Simulation summary

Formula & System & Theory & Remark & Result \\
\hline
S segregated at the Σ3 (112)[1-10] symmetric tilt grain boundary in fcc Cu & site of lowest segregation energy, one solute atom per 0.63 nm² & DFT-r2SCAN & - & shortest S-Cu distance from the solute 2.41 Å; Bader charge of the S solute -0.77 e; Voronoi volume of the S solute 12.1 Å³ \\
S at the coincidence interface of Cu(111) with Ti(0001) & most stable site, one solute atom per 0.66 nm², matched at 4:3 surface cells, rotated by 30°, Ti strained by -0.6% and -0.6% & DFT-r2SCAN & an idealized interface, with no sites tried inside the Ti & shortest S-Cu distance from the solute 2.18 Å; shortest S-Ti distance from the solute 2.31 Å; Hirshfeld magnetic moment of the S solute 0.00 μB; Voronoi volume of the S solute 13.2 Å³ \\
interfacial S in the Cu(111)/SiO₂(0001) coincidence interface (crystalline SiO₂, α-quartz structure, O-terminated) & solute at its lowest-energy site, one per 0.66 nm², with SiO₂ strained 2.8% and 2.8% to fit a 4:1 surface-cell match at 0° rotation & DFT-r2SCAN & an idealized interface, with no sites tried inside the SiO2 & shortest S-Cu distance from the solute 2.26 Å; Bader charge of the S solute -0.77 e; Voronoi volume of the S solute 13.7 Å³ \\